Simulation summary

formula  symmetry  functional  specific surface energy [J m-2]
BiYCaSrO6(1 1 -2) surface  P21  r²SCAN  1.2